Simulation summary

Formula	Symmetry	Theory	Volume [Å³ per atom]
HgZn4SeTe4	Cm	Stillinger-Weber (force field)	28.1
Hg4SeS3	Cm	MACE-MPA-0 (machine-learned potential)	28.1